When Ti2WMoS8 (space group Pmm2) is calculated with r2SCAN+rVV10, the volumetric mass density is 4.681 g/cc, the mean nearest-neighbour distance is 2.415 Å, the unit cell dimension a is 3.248 Å, the b is 12.27 Å, the cell length c is 5.628 Å and the mean bond length between the W site and its 6 nearest neighbours is 2.420 Å.
We ran PBEsol on AuRhS2 (space group P2/c, no. 13) and found that its volumetric mass density is 8.396 g/cc, its mean nearest-neighbour distance is 2.314 Å, its unit cell dimension a is 6.756 Å, its b is 3.527 Å, its cell length c is 6.111 Å and its lattice parameter β (conventional cell) is 98.61 °.